{"compound": "MnNi₅Te (manganese nickel telluride)", "space_group": "P4/mmm, no. 123", "method": "DFT (r2SCAN)", "number of electrons in occupied 3d states per Mn atom": 5.6, "Mn 3d-band center vs. EF (occupied states) [eV]": -2.74, "number of electrons in occupied 3d states per Ni atom": 8.9, "Ni 3d-band center vs. EF (occupied states) [eV]": -2.06, "number of electrons in occupied 5s states per Te atom": 1.8, "Te 5s-band center vs. EF (occupied states) [eV]": -12.93}